Simulation summary

CaMgSn2P4O16 (C2/m)
functional: MACE-MPA-0 (machine-learned potential)
E_form: -2.43 eV/atom

Cs2NiBrCl5 (I4mm), substitutional tellurium on the bromine site (Te_Br), site fraction 1/4
functional: DD-r2SCANH
remark: doubtful
theoretical widest gap in the density of states around EF: 0.784 eV
theoretical energy gap between occupied and unoccupied states: 0.784 eV

Ba5Mg (C2/m)
functional: DFT-PBEsol
min. internuclear distance: 3.616 Å

Cd3ZnS2Se2 (Cmm2), neutral Cd vacancy (site 1 of 2), 32-atom cell, from the pure elements
functional: DFT-HSE06
remark: doubtful: it includes the strain energy of another functional's geometry
defect formation energy: 4.72 eV

BaMgCu2Si2 (P-3m1)
functional: DFT-r2SCAN
unit cell dimension a: 4.191 Å
c-axis lattice parameter: 7.705 Å

La3CdAlS7 (P6_3), neutral aluminum self-interstitial (Al_i), cell size N_atoms = 24
functional: DFT-HSE06
theoretical widest gap in the density of states around EF: 1.570 eV
theoretical energy gap between occupied and unoccupied states: 0.000 eV

BeZn2Te3 (P3m1), (11-20) facet, 8.4 Å thin film
functional: SCAN
VBM depth below vacuum: 5.47 eV

Cs2NaTiCl6 (Fm-3m), (110) facet, 14.6 Å thin film
functional: DFT-r2SCAN
magnetic moment: 0.10 μB per atom

CaScPt2Al (I-4m2)
functional: rev-vdW-DF2
N(E) within ~0.2 eV of EF: 0.551 states/eV per atom

CmCdO2 (P4/mmm)
functional: PBEsol+U
remark: doubtful: the cell and its end members may not have kept one structure
enthalpy of mixing ΔH_mix from the Fm-3m end members CmO and CdO: -51.18 meV/atom

AlBiS2 (P2/c), (010) surface, 10.5 Å film
functional: DFT-r2SCAN
N(E) within ~0.2 eV of EF: 0.099 states/eV per atom

RaAgSF (P4/nmm), substitutional mercury on the silver site (Hg_Ag), site fraction 1/8
functional: DFT-r2SCAN
unit cell dimension a: 4.353 Å
c-axis lattice parameter: 9.591 Å
mean dopant–neighbour distance over the 4 closest atoms: 2.853 Å
volume change per atom: 1.371 %

Zr6N2O (Pnnm), (001) facet, 14.6 Å thin film
functional: DFT (LDA)
remark: doubtful: it includes the strain energy of another functional's geometry
surface energy σ: 2.44 J/m^2

CaFeNiAs2 (I-4m2), (100) facet, 6.0 Å thin film
functional: DFT-HSE06
remark: not the ground state
theoretical Eg: 0.00 eV

BaLaNO (Pca21), (100) surface, 11.1 Å film
functional: DFT-r2SCAN
VBM depth below vacuum: 2.03 eV

TiTaW4 (Cmmm), (100) surface, 8.9 Å film
functional: DFT-PBEsol
surface energy σ: 3.13 J/m^2

FeTa2S6 (C2/m), neutral sulfur vacancy (V_S) (site 2 of 3), 27-atom host supercell, chemical potentials taken from the elemental phases
functional: r2SCAN+rVV10
defect formation energy: 2.32 eV

TaNb5C3 (R3), neutral niobium vacancy (V_Nb) (site 2 of 3), 36-atom host supercell, chemical potentials taken from the elemental phases
functional: DFT-r2SCAN
defect formation energy: 5.17 eV

PtAu3In2 (C2/m), (100) facet, 6.3 Å thin film
functional: DFT-HSE06
work function Φ: 4.37 eV

Sc3SbSe2 (C2/c), substitutional sulfur on the selenium site (S_Se) (site 1 of 2), site fraction 1/12
functional: DFT-PBEsol
N(E) within ~0.4 eV of EF: 0.499 states/eV per atom

Zr4NbCN4 (R3m), neutral N vacancy (site 1 of 4), 30-atom cell
functional: DFT-HSE06
N(E) within ~0.4 eV of EF: 0.292 states/eV per atom

Cs2NbSeCl5 (I4mm), (100) facet, 14.6 Å thin film
functional: PET-OMAD-S+D3(BJ) (machine-learned potential)
surface energy σ: 0.27 J/m^2

Mg3Ge2 (P4_32_12)
functional: MACE-MPA-0 (machine-learned potential)
remark: doubtful: it relaxed to a cell whose proportions differ from the given one's by over 8%
G_Hill: 8.63 GPa
Hill-averaged Young's modulus: 24.31 GPa
c11: 43.43 GPa
c12: 38.75 GPa
c13: 50.15 GPa
c33: 89.35 GPa

FeCo3B2 (Fmm2)
functional: MACE-MPA-0 (machine-learned potential)
G_Hill: 131.5 GPa
Hill-averaged Young's modulus: 332.6 GPa
maximum zone-centre vibrational frequency of the computational cell: 518.6 cm^-1
Voigt-Reuss-Hill Poisson ratio ν_VRH: 0.265
polycrystalline longitudinal sound velocity: 7.138 km/s
polycrystalline transverse sound velocity: 4.039 km/s

In2Al2AsSb3 (Cm), neutral arsenic-on-indium antisite (As_In) (site 1 of 4), 48-atom host supercell, chemical potentials taken from the elemental phases
functional: DFT-r2SCAN
defect formation energy: 1.45 eV

Cu2ZrS3 (C2/m), (001) facet, 6.4 Å thin film
functional: DFT-PBEsol
surface energy σ: 0.46 J/m^2

Ba2Pt6GaGe (R-3m), neutral platinum vacancy (V_Pt), cell size N_atoms = 30
functional: r2SCAN+D3(BJ)-ATM
N(E) within ~0.4 eV of EF: 0.351 states/eV per atom

Ag7Al (I4/mmm)
functional: DFT-PBEsol
E_form: -0.05 eV/atom

PtSnS (Pca21), (100) surface, 6.1 Å film
functional: HSE12
E_vac − E_CBM: 4.38 eV

TiNi2Al5 (I4/mmm), (100) surface, 3.9 Å film
functional: SG4
work function Φ: 4.36 eV

V3W3N4 (P4mm), (110) facet, 4.1 Å thin film
functional: PBEsol+DMFT
largest screened d-shell local moment in the paramagnetic phase: 0.209 Bohr magnetons
largest instantaneous d-shell magnetic moment: 1.761 Bohr magnetons
quasi-particle mass in units of the bare band mass: 1.206

V2NbTa2C5 (R-3m), neutral niobium-on-vanadium antisite (Nb_V), 40-atom host supercell, chemical potentials taken from the elemental phases
functional: DFT-PBEsol
defect formation energy: -0.10 eV